DFT results

Task: estimate the r2SCAN-D4//ωB97X-D3(BJ) result for the gas-phase diatomic TeBr dissociating to Te + Br (remark: not checked against measurements).
Answer: bond dissociation energy at 0 K 2.34 eV

Q: What does r2SCAN+rVV10 give for atomic N adsorbed on bare cubic TaN(100), distorted (coverage of 0.65 × 10¹⁴ cm⁻²) (remark: this method missed its lab check; the thin slab distorts; the surface is metastable, as it has a lower form; a bond of the surface opens)?
A: The adsorption energy (negative if bound) is -5.01 eV and the adsorption energy (against half a free N2 molecule) is -0.22 eV.

Q: What does r²SCAN give for an ordered alloy with Be on 1 of 8 Al sites in AlN [P63mc] (wurtzite structure, neutral Al7BeN8 cell of symmetry P3m1, in shear on (10-10) along [-12-10], other stresses relaxed)?
A: The strain normal to the plane (at 1.4% shear strain) is 0.0 %, the strain normal to the plane (at 3.5% shear strain) is -0.1 %, the strain normal to the plane (at 7% shear strain) is -0.2 %, the strain normal to the plane (at 10.5% shear strain) is -0.1 %, the strain normal to the plane (at 14% shear strain) is 0.2 % and the strain normal to the plane (at 17.5% shear strain) is 0.8 %.

Task: estimate the binary-encounter-Bethe (BEB) theory on Hartree-Fock orbitals with an ωB97M-V threshold result for gaseous GaMePh (name: methyl(phenyl)gallium) (remark: not checked against measurements).
Answer: total electron-impact ionization cross section at 8 eV 0.195 Å², total electron-impact ionization cross section at 10 eV 0.713 Å², total electron-impact ionization cross section at 12 eV 1.83 Å², total electron-impact ionization cross section at 15 eV 3.70 Å², total electron-impact ionization cross section at 20 eV 7.63 Å² and total electron-impact ionization cross section at 30 eV 13.2 Å²

Task: estimate the r²SCAN result for the Ru-H pair (Ru on Cu's site and interstitial H) in Cu [Fm-3m] (108-site supercell, 1.69 Å apart, sharing 3 host neighbours, H beside 3 Cu) (remark: not checked against measurements).
Answer: binding energy (positive if they attract) 0.089 eV

Task: estimate the rev-vdW-DF2 result for AlH2Cl on Al-terminated Al3Ti(110).
Answer: zero-point energy change on adsorption 0.06 eV, net Bader charge on the adsorbate -1.22 e, work function change on adsorption (one adsorbate per 1.4 nm²) 0.45 eV and highest harmonic wavenumber of the adsorbate 1339 cm-1

Q: What does a collision-limit estimate on ωB97M-V//PBE0-D3(BJ) give for the gas-phase reaction MoF2(OH)3 → MoF(OH)3 + F (remark: not checked against measurements)?
A: The log10 of an upper bound on the high-pressure rate constant in s⁻¹ (200 °C) is -29.6, the log10 of an upper bound on the high-pressure rate constant in s⁻¹ (300 °C) is -21.5 and the log10 of an upper bound on the high-pressure rate constant in s⁻¹ (400 °C) is -15.7.

Task: estimate the r2SCAN on r2SCAN+rVV10 geometries result for the adsorbed product of the step O-Hf(C5H5)(NMe2)2* + H2O → O-Hf(C5H5)(NMe2)(OH)* + HNMe2 (earlier: HfCp(NMe2)3 binds at O-H and loses NMe2 as HNMe2) on hydroxylated m-ZrO2(-111) slab with 4.5 bridge-bonded OH per nm² of surface (coverage 0.75 × 10¹⁴ cm⁻²) (remark: the product may have lower forms).
Answer: shift of the vacuum level by the adsorbate (relative to the adsorbate-free surface) -0.22 eV

Q: What does r2SCAN+rVV10 give for Pca21-phase ZrO2 with Si on 6.25% of cation sites, the Si dopants taking adjacent cation planes normal to the polar phase's c axis in succession (stress-free Zr30Si2O64 supercell, uniform polarization switching through the Pbcm phase, oxygen passing through the cation planes)?
A: The volume per cation site (at the transition state) is 32.90 Å³ and the calculated band gap (at the transition state) is 3.7 eV.

Q: What does r2SCAN+rVV10 give for a Si atom (in a molecule with no bond to the surface; bonded to N and 3 C; one of 2 alike) of intact adsorbed SiMe3(NHSiMe3) on amorphous InGaZnO4 with 6.9 OH groups/nm² (coverage 0.86 × 10¹⁴ cm⁻²) (remark: one small patch, and a learned potential made the glass; the surface is metastable, as it has a lower form)?
A: The bond length Si-N is 1.76 Å, the bond length Si-C is 1.87 Å and the height above the adsorbate-free surface's top heavy atom is 1.7 Å.

Task: estimate the ωB97M-V//ωB97X-D3(BJ) result for the gas-phase dissociative ionization e⁻ + BaF → Ba + F⁺ + 2 e⁻ (remark: not checked against measurements).
Answer: thermochemical threshold energy at 0 K 23.29 eV

Task: estimate the PBEsol ΔSCF on r2SCAN+rVV10 geometries result for a Si atom (in ClH2Si; bonded to 2 H and Cl, and to As of the surface) of reacted SiH2Cl2 (split into ClH2Si (on As) and Cl (on Ga)) on bare, unpassivated (110) GaAs (coverage 0.74 × 10¹⁴ cm⁻²) (remark: its lab check passed, but had no case like this; other products may be lower).
Answer: core-level Si 2p3/2 binding energy (from the vacuum level of the adsorbate-free surface, calibrated to one measured line) 106.26 eV